DFT results

Task: estimate the PBEsol result for the (100) surface of ZnTa2O6 (space group P42/mnm) (7.1 Å film).
Answer: electron affinity χ 4.4 eV